orthorhombic CsBaPS₄ [Pnma], p-type carriers by r2SCAN with spin–orbit coupling → Seebeck coefficient S at T = 900 K and doping concentration 1e+18 cm⁻³ 718 uV/K, Seebeck coefficient S at T = 900 K and doping concentration 1e+19 cm⁻³ 520 uV/K, Seebeck coefficient S at T = 900 K and doping concentration 1e+20 cm⁻³ 321 uV/K, Seebeck coefficient S at T = 900 K and doping concentration 1e+21 cm⁻³ 128 uV/K
orthorhombic RbPbPS₄ [P2₁2₁2₁], p-type carriers by HSE06 with spin–orbit coupling → Seebeck coefficient S at T = 900 K and doping concentration 1e+18 cm⁻³ 789 uV/K, Seebeck coefficient S at T = 900 K and doping concentration 1e+19 cm⁻³ 590 uV/K, Seebeck coefficient S at T = 900 K and doping concentration 1e+20 cm⁻³ 392 uV/K, Seebeck coefficient S at T = 900 K and doping concentration 1e+21 cm⁻³ 195 uV/K
tetragonal Mg₃AsN [P4/mbm], p-type carriers by r2SCAN with spin–orbit coupling → Seebeck coefficient S at T = 900 K and doping concentration 1e+18 cm⁻³ 646 uV/K, Seebeck coefficient S at T = 900 K and doping concentration 1e+19 cm⁻³ 449 uV/K, Seebeck coefficient S at T = 900 K and doping concentration 1e+20 cm⁻³ 263 uV/K, Seebeck coefficient S at T = 900 K and doping concentration 1e+21 cm⁻³ 132 uV/K
orthorhombic Rb₂SnO₂ [P2₁2₁2₁], p-type carriers by HSE06 with spin–orbit coupling → Seebeck coefficient S at T = 900 K and doping concentration 1e+18 cm⁻³ 698 uV/K, Seebeck coefficient S at T = 900 K and doping concentration 1e+19 cm⁻³ 500 uV/K, Seebeck coefficient S at T = 900 K and doping concentration 1e+20 cm⁻³ 304 uV/K, Seebeck coefficient S at T = 900 K and doping concentration 1e+21 cm⁻³ 122 uV/K